Computed values

With PBEsol on rescaled r2SCAN geometries, we obtain for an unsupported (111) film with a thickness of 0.71 nm, made of gold (Fm-3m, #225) (3 atomic layers, with 6.8 Cl atoms/nm² adsorbed in an ordered layer on the top face, 300 K, current along [10-1]) (remark: not checked against measurements; the adsorbed atoms are so close that they probably repel and overlap) a ballistic conductance per width of 6.39 G₀/nm, a ballistic conductance per cross-sectional area of 0.701 ×10¹⁵ S/m², a ratio to the bulk's ballistic conductance per area of 0.763, a ratio to the bulk's conductivity (at the same constant relaxation time) of 0.477 and a ratio to the clean film's ballistic conductance (along the same crystal direction) of 0.702. With PBEsol + non-self-consistent spin-orbit coupling on rescaled r2SCAN geometries, we obtain for an unsupported (110) film with a thickness of 1.12 nm, made of tungsten (Im-3m, #229) (5 atomic layers, with 7 F atoms/nm² adsorbed in an ordered layer on the top face, 300 K, current along [001]) (remark: not checked against measurements) a ballistic conductance per width (Fermi level shifted by -0.2 eV) of 12.8 G₀/nm, a ballistic conductance per width (Fermi level shifted by -0.1 eV) of 12.7 G₀/nm, a ballistic conductance per width (Fermi level shifted by +0.1 eV) of 13.8 G₀/nm and a ballistic conductance per width (Fermi level shifted by +0.2 eV) of 15.0 G₀/nm. Calculations on an unsupported (111) film with a thickness of 1.69 nm, made of hafnium nitride (Fm-3m, #225) (13 atomic layers, both faces Hf-terminated, 300 K, current along [10-1]) with r²SCAN (remark: not checked against measurements; magnetic here, unlike the bulk, perhaps spuriously; functionals differ widely on its moments) yield a ballistic conductance per width of 13.4 G₀/nm, a ballistic conductance per cross-sectional area of 0.616 ×10¹⁵ S/m², a ratio to the bulk's ballistic conductance per area of 0.533, a ratio to the bulk's conductivity (at the same constant relaxation time) of 0.286 and a share of the ballistic conductance in the majority spin channel of 45 %. Calculations on a free-standing 0.59 nm thick (001) film of TaAs (I41md) (4 atomic layers, unlike faces with the top one Ta-terminated, with 8.4 H atoms/nm² adsorbed in an ordered layer on the top face, 300 K, current along the more conductive in-plane <100> axis) with PBEsol on rescaled r2SCAN geometries (remark: not checked against measurements; functionals differ widely on its moments) yield a ballistic conductance per width (Fermi level shifted by -0.2 eV) of 4.51 G₀/nm, a ballistic conductance per width (Fermi level shifted by -0.1 eV) of 5.03 G₀/nm, a ballistic conductance per width (Fermi level shifted by +0.1 eV) of 3.88 G₀/nm and a ballistic conductance per width (Fermi level shifted by +0.2 eV) of 3.01 G₀/nm. With PBEsol on rescaled r2SCAN geometries, we obtain for an unsupported (001) film with a thickness of 0.57 nm, made of tantalum phosphide (I4<sub>1</sub>md, #109) (4 atomic layers, unlike faces with the top one Ta-terminated, with 9 N atoms/nm² adsorbed in an ordered layer on the top face, 300 K, current along the more conductive in-plane <100> axis) (remark: not checked against measurements) a ballistic conductance per width of 6.43 G₀/nm, a ballistic conductance per cross-sectional area of 0.879 ×10¹⁵ S/m², a ratio to the bulk's ballistic conductance per area of 17.3 and a ratio to the bulk's conductivity (at the same constant relaxation time) of 12.4. Calculations on an unsupported (111) film with a thickness of 0.94 nm, made of scandium trialuminide (Pm-3m, #221) (4 atomic layers, 300 K, current along [10-1]) with PBEsol on rescaled r2SCAN geometries (remark: not checked against measurements) yield a ballistic conductance per width (Fermi level shifted by +0.2 eV) of 5.42 G₀/nm. Calculations on an unsupported (110) film with a thickness of 5.06 nm, made of nickel monoaluminide (Pm-3m, #221) (25 atomic layers, 300 K, current along [1-10]) with RPBE on rescaled r2SCAN geometries (remark: not checked against measurements) yield a ballistic conductance per width of 57.0 G₀/nm, a ballistic conductance per cross-sectional area of 0.857 ×10¹⁵ S/m², a ratio to the bulk's ballistic conductance per area of 0.860 and a ratio to the bulk's conductivity (at the same constant relaxation time) of 0.784. With PBEsol + non-self-consistent spin-orbit coupling on rescaled r2SCAN geometries, we obtain for an unsupported (001) film with a thickness of 0.7 nm, made of diplatinum silicide (I4/mmm, #139) (5 atomic layers, both faces Si-terminated, 300 K, current along [110]) (remark: not checked against measurements) a ballistic conductance per width of 5.70 G₀/nm, a ballistic conductance per cross-sectional area of 0.638 ×10¹⁵ S/m², a ratio to the bulk's ballistic conductance per area of 1.24 and a ratio to the bulk's conductivity (at the same constant relaxation time) of 0.714. With PBEsol on rescaled r2SCAN geometries, we obtain for an unsupported (001) film with a thickness of 2.95 nm, made of niobium arsenide (I4<sub>1</sub>md, #109) (20 atomic layers, unlike faces with the top one Nb-terminated, 300 K, current along the more conductive in-plane <100> axis) (remark: not checked against measurements) a ballistic conductance per width (Fermi level shifted by -0.2 eV) of 13.2 G₀/nm, a ballistic conductance per width (Fermi level shifted by -0.1 eV) of 11.3 G₀/nm, a ballistic conductance per width (Fermi level shifted by +0.1 eV) of 6.75 G₀/nm and a ballistic conductance per width (Fermi level shifted by +0.2 eV) of 6.78 G₀/nm. With RPBE on rescaled r2SCAN geometries, we obtain for an unsupported (001) film with a thickness of 2.12 nm, made of Os<sub>2</sub>Al<sub>3</sub> (I4/mmm, #139) (15 atomic layers, both faces Al-terminated and cut 1.26 Å above the next Os layer, 300 K, current along [110]) (remark: not checked against measurements) a ballistic conductance per width (Fermi level shifted by -0.2 eV) of 20.1 G₀/nm, a ballistic conductance per width (Fermi level shifted by -0.1 eV) of 16.4 G₀/nm, a ballistic conductance per width (Fermi level shifted by +0.1 eV) of 12.6 G₀/nm and a ballistic conductance per width (Fermi level shifted by +0.2 eV) of 11.3 G₀/nm. With r²SCAN, we obtain for an unsupported (100) film with a thickness of 0.22 nm, made of tantalum carbide (Fm-3m, #225) (1 atomic layer, 300 K, current along [011]) (remark: not checked against measurements; magnetic here, unlike the bulk, perhaps spuriously) a ballistic conductance per width of 1.19 G₀/nm, a ballistic conductance per cross-sectional area of 0.413 ×10¹⁵ S/m², a ratio to the bulk's ballistic conductance per area of 0.385, a ratio to the bulk's conductivity (at the same constant relaxation time) of 0.214 and a share of the ballistic conductance in the majority spin channel of 83 %. With PBEsol + non-self-consistent spin-orbit coupling on rescaled r2SCAN geometries, we obtain for an unsupported (100) film with a thickness of 2.2 nm, made of tantalum nitride (Fm-3m, #225) (10 atomic layers, 300 K, current along [011]) (remark: not checked against measurements) a ballistic conductance per width (Fermi level shifted by -0.2 eV) of 32.0 G₀/nm, a ballistic conductance per width (Fermi level shifted by -0.1 eV) of 32.4 G₀/nm, a ballistic conductance per width (Fermi level shifted by +0.1 eV) of 31.6 G₀/nm and a ballistic conductance per width (Fermi level shifted by +0.2 eV) of 30.6 G₀/nm. With r²SCAN, we obtain for an unsupported (100) film with a thickness of 0.73 nm, made of PtAl (P2<sub>1</sub>3, #198) (6 atomic layers, both faces Al/Pt-terminated and cut 0.92 Å above the next Al/Pt layer, with 4.2 Cl atoms/nm² adsorbed in an ordered layer on the top face, 300 K, current along the less conductive in-plane <100> axis) (remark: not checked against measurements) a ballistic conductance per width of 3.48 G₀/nm, a ballistic conductance per cross-sectional area of 0.368 ×10¹⁵ S/m², a ratio to the bulk's ballistic conductance per area of 1.82, a ratio to the bulk's conductivity (at the same constant relaxation time) of 1.76 and a ratio to the clean film's ballistic conductance (along the same crystal direction) of 0.778. With r²SCAN, we obtain for an unsupported (111) film with a thickness of 3.03 nm, made of OsAl (Pm-3m, #221) (35 atomic layers, both faces Al-terminated, 300 K, current along [10-1]) (remark: not checked against measurements) a ballistic conductance per width of 35.0 G₀/nm, a ballistic conductance per cross-sectional area of 0.895 ×10¹⁵ S/m², a ratio to the bulk's ballistic conductance per area of 0.659 and a ratio to the bulk's conductivity (at the same constant relaxation time) of 0.421. With r²SCAN, we obtain for an unsupported (101) film with a thickness of 0.81 nm, made of Al<sub>3</sub>Hf (I4/mmm, #139) (D022 structure, 9 atomic layers, both faces Al-terminated and cut 0.90 Å above the next Al layer, 300 K, current along [010]) (remark: not checked against measurements; partly reconstructed from the ideal cut) a ballistic conductance per width (Fermi level shifted by -0.2 eV) of 4.89 G₀/nm, a ballistic conductance per width (Fermi level shifted by -0.1 eV) of 3.93 G₀/nm, a ballistic conductance per width (Fermi level shifted by +0.1 eV) of 3.52 G₀/nm and a ballistic conductance per width (Fermi level shifted by +0.2 eV) of 3.45 G₀/nm. Calculations on an unsupported (0001) film with a thickness of 0.52 nm, made of Pt<sub>2</sub>Al<sub>3</sub> (P-3m1, #164) (5 atomic layers, both faces Al-terminated and cut 0.97 Å above the next Pt layer, 300 K, current along [11-20]) with r²SCAN (remark: not checked against measurements) yield a ballistic conductance per width of 4.27 G₀/nm, a ballistic conductance per cross-sectional area of 0.637 ×10¹⁵ S/m², a ratio to the bulk's ballistic conductance per area of 1.32 and a ratio to the bulk's conductivity (at the same constant relaxation time) of 1.10. With PBEsol + non-self-consistent spin-orbit coupling on rescaled r2SCAN geometries, we obtain for an unsupported (110) film with a thickness of 0.48 nm, made of zirconium disilicide (Cmcm, #63) (8 atomic layers, both faces Si-terminated and cut 0.37 Å above the next Si layer, 300 K, current along [001]) (remark: not checked against measurements; partly reconstructed from the ideal cut) a ballistic conductance per width (Fermi level shifted by -0.2 eV) of 2.70 G₀/nm, a ballistic conductance per width (Fermi level shifted by -0.1 eV) of 3.02 G₀/nm, a ballistic conductance per width (Fermi level shifted by +0.1 eV) of 3.43 G₀/nm and a ballistic conductance per width (Fermi level shifted by +0.2 eV) of 3.16 G₀/nm. With PBEsol + non-self-consistent spin-orbit coupling on rescaled r2SCAN geometries, we obtain for an unsupported (111) film with a thickness of 0.43 nm, made of rhodium aluminide (Pm-3m, #221) (5 atomic layers, both faces Al-terminated, 300 K, current along [1-21]) (remark: not checked against measurements) a ballistic conductance per width (Fermi level shifted by -0.2 eV) of 6.17 G₀/nm, a ballistic conductance per width (Fermi level shifted by -0.1 eV) of 4.48 G₀/nm, a ballistic conductance per width (Fermi level shifted by +0.1 eV) of 3.75 G₀/nm and a ballistic conductance per width (Fermi level shifted by +0.2 eV) of 3.15 G₀/nm. With PBEsol + non-self-consistent spin-orbit coupling on rescaled r2SCAN geometries, we obtain for an unsupported (110) film with a thickness of 1.14 nm, made of tungsten disilicide (I4/mmm, #139) (5 atomic layers, with 5.6 F atoms/nm² adsorbed in an ordered layer on the top face, 300 K, current along [1-1-1]) (remark: not checked against measurements; functionals differ widely on its moments) a ballistic conductance per width of 6.39 G₀/nm, a ballistic conductance per cross-sectional area of 0.436 ×10¹⁵ S/m², a ratio to the bulk's ballistic conductance per area of 2.66, a ratio to the bulk's conductivity (at the same constant relaxation time) of 1.24 and a ratio to the clean film's ballistic conductance (along the same crystal direction) of 1.08. Calculations on an unsupported (10-10) film with a thickness of 0.76 nm, made of titanium (P6<sub>3</sub>/mmc, #194) (6 atomic layers, both faces Ti-terminated and cut 0.85 Å above the next layer, 300 K, current along [1-210]) with PBEsol on rescaled r2SCAN geometries (remark: not checked against measurements; a lower magnetic state may have been missed; the relaxation wasn't fully converged; functionals differ widely on its moments) yield a ballistic conductance per width (Fermi level shifted by -0.2 eV) of 6.23 G₀/nm, a ballistic conductance per width (Fermi level shifted by -0.1 eV) of 8.29 G₀/nm, a ballistic conductance per width (Fermi level shifted by +0.1 eV) of 11.5 G₀/nm and a ballistic conductance per width (Fermi level shifted by +0.2 eV) of 12.1 G₀/nm. Calculations on an unsupported (0001) film with a thickness of 0.66 nm, made of tantalum disilicide (P6<sub>2</sub>22, #180) (3 atomic layers, 300 K, current along [11-20]) with PBEsol on rescaled r2SCAN geometries (remark: not checked against measurements) yield a ballistic conductance per width (Fermi level shifted by -0.2 eV) of 7.34 G₀/nm, a ballistic conductance per width (Fermi level shifted by -0.1 eV) of 7.45 G₀/nm, a ballistic conductance per width (Fermi level shifted by +0.1 eV) of 5.63 G₀/nm and a ballistic conductance per width (Fermi level shifted by +0.2 eV) of 5.43 G₀/nm. With r²SCAN, we obtain for a free-standing 3.07 nm thick (100) film of CoSi (P213) (56 atomic layers, both faces Co/Si-terminated and cut 1.32 Å above the next Co/Si layer, 300 K, current along the more conductive in-plane <100> axis) (remark: not checked against measurements; magnetic here, unlike the bulk, perhaps spuriously; functionals differ widely on its moments) a ballistic conductance per width of 5.03 G₀/nm, a ballistic conductance per cross-sectional area of 0.127 ×10¹⁵ S/m², a ratio to the bulk's ballistic conductance per area of 1.93, a ratio to the bulk's conductivity (at the same constant relaxation time) of 1.70 and a share of the ballistic conductance in the majority spin channel of 33 %. Calculations on an unsupported (0001) film with a thickness of 0.71 nm, made of tungsten carbide (P-6m2, #187) (5 atomic layers, both faces W-terminated, with 6.8 O atoms/nm² adsorbed in an ordered layer on the top face, 300 K, current along [11-20]) with PBEsol + non-self-consistent spin-orbit coupling on rescaled r2SCAN geometries (remark: not checked against measurements) yield a ballistic conductance per width (Fermi level shifted by -0.2 eV) of 5.08 G₀/nm, a ballistic conductance per width (Fermi level shifted by -0.1 eV) of 4.71 G₀/nm, a ballistic conductance per width (Fermi level shifted by +0.1 eV) of 4.59 G₀/nm and a ballistic conductance per width (Fermi level shifted by +0.2 eV) of 4.49 G₀/nm. Calculations on an unsupported (11-20) film with a thickness of 0.65 nm, made of molybdenum phosphide (P-6m2, #187) (4 atomic layers, with 5.6 F atoms/nm² adsorbed in an ordered layer on the top face, 300 K, current along [0001]) with RPBE on rescaled r2SCAN geometries (remark: not checked against measurements; very sensitive to the Fermi level) yield a ballistic conductance per width (Fermi level shifted by -0.2 eV) of 7.03 G₀/nm, a ballistic conductance per width (Fermi level shifted by -0.1 eV) of 7.71 G₀/nm, a ballistic conductance per width (Fermi level shifted by +0.1 eV) of 4.06 G₀/nm and a ballistic conductance per width (Fermi level shifted by +0.2 eV) of 4.94 G₀/nm. Calculations on an unsupported (11-20) film with a thickness of 0.4 nm, made of Ni<sub>2</sub>Al<sub>3</sub> (P-3m1, #164) (2 atomic layers, 300 K, current along [0001]) with PBEsol on rescaled r2SCAN geometries (remark: not checked against measurements) yield a ballistic conductance per width of 5.86 G₀/nm, a ballistic conductance per cross-sectional area of 1.13 ×10¹⁵ S/m², a ratio to the bulk's ballistic conductance per area of 2.45 and a ratio to the bulk's conductivity (at the same constant relaxation time) of 1.74. Calculations on an unsupported (11-20) film with a thickness of 0.2 nm, made of Cu<sub>2</sub>Al<sub>3</sub> (P-3m1, #164) (1 atomic layer, 300 K, current along [0001]) with RPBE on rescaled r2SCAN geometries (remark: not checked against measurements) yield a ballistic conductance per width (Fermi level shifted by -0.2 eV) of 3.73 G₀/nm, a ballistic conductance per width (Fermi level shifted by -0.1 eV) of 3.72 G₀/nm, a ballistic conductance per width (Fermi level shifted by +0.1 eV) of 2.85 G₀/nm and a ballistic conductance per width (Fermi level shifted by +0.2 eV) of 2.38 G₀/nm. Calculations on an unsupported (100) film with a thickness of 1.91 nm, made of osmium monosilicide (Pm-3m, #221) (13 atomic layers, both faces Si-terminated, 300 K, current along [011]) with RPBE on rescaled r2SCAN geometries (remark: not checked against measurements; functionals differ widely on its moments) yield a ballistic conductance per width (Fermi level shifted by -0.2 eV) of 15.7 G₀/nm, a ballistic conductance per width (Fermi level shifted by -0.1 eV) of 15.5 G₀/nm, a ballistic conductance per width (Fermi level shifted by +0.1 eV) of 12.5 G₀/nm and a ballistic conductance per width (Fermi level shifted by +0.2 eV) of 11.0 G₀/nm. Calculations on a free-standing 1.03 nm thick (0001) film of Pd2Al3 (P-3m1) (10 atomic layers, both faces Al-terminated and cut 1.02 Å above the next Pd layer, 300 K, current along [11-20]) with r²SCAN (remark: not checked against measurements) yield a ballistic conductance per width of 6.75 G₀/nm, a ballistic conductance per cross-sectional area of 0.507 ×10¹⁵ S/m², a ratio to the bulk's ballistic conductance per area of 0.942 and a ratio to the bulk's conductivity (at the same constant relaxation time) of 0.992. Calculations on a free-standing 1.14 nm thick (100) film of Rh (Fm-3m) (6 atomic layers, with 6.9 Cl atoms/nm² adsorbed in an ordered layer on the top face, 300 K, current along [001]) with RPBE on rescaled r2SCAN geometries (remark: not checked against measurements; functionals differ widely on its moments) yield a ballistic conductance per width of 21.7 G₀/nm, a ballistic conductance per cross-sectional area of 1.45 ×10¹⁵ S/m², a ratio to the bulk's ballistic conductance per area of 0.625, a ratio to the bulk's conductivity (at the same constant relaxation time) of 0.380 and a ratio to the clean film's ballistic conductance (along the same crystal direction) of 0.790. With r²SCAN, we obtain for an unsupported (10-10) film with a thickness of 0.83 nm, made of Al<sub>3</sub>Ir (P6<sub>3</sub>/mmc, #194) (7 atomic layers, both faces Al-terminated, 300 K, current along [0001]) (remark: not checked against measurements) a ballistic conductance per width (Fermi level shifted by -0.2 eV) of 2.68 G₀/nm, a ballistic conductance per width (Fermi level shifted by -0.1 eV) of 2.21 G₀/nm, a ballistic conductance per width (Fermi level shifted by +0.1 eV) of 1.23 G₀/nm and a ballistic conductance per width (Fermi level shifted by +0.2 eV) of 1.22 G₀/nm. Calculations on a free-standing 1.28 nm thick (100) film of NiSi (Pnma) (20 atomic layers, both faces Si-terminated and cut 0.87 Å above the next Ni layer, with 5.4 F atoms/nm² adsorbed in an ordered layer on the top face, 300 K, current along [001]) with RPBE on rescaled r2SCAN geometries (remark: not checked against measurements) yield a ballistic conductance per width (Fermi level shifted by -0.2 eV) of 4.83 G₀/nm, a ballistic conductance per width (Fermi level shifted by -0.1 eV) of 5.11 G₀/nm, a ballistic conductance per width (Fermi level shifted by +0.1 eV) of 6.00 G₀/nm and a ballistic conductance per width (Fermi level shifted by +0.2 eV) of 6.52 G₀/nm. With r²SCAN, we obtain for a free-standing 1.06 nm thick (100) film of TiN (Fm-3m) (5 atomic layers, with 5.6 N atoms/nm² adsorbed in an ordered layer on the top face, 300 K, current along [001]) (remark: not checked against measurements; the adsorbed layer is unstable against desorbing as molecules) a ballistic conductance per width (Fermi level shifted by -0.2 eV) of 12.5 G₀/nm, a ballistic conductance per width (Fermi level shifted by -0.1 eV) of 13.3 G₀/nm, a ballistic conductance per width (Fermi level shifted by +0.1 eV) of 13.8 G₀/nm and a ballistic conductance per width (Fermi level shifted by +0.2 eV) of 14.1 G₀/nm.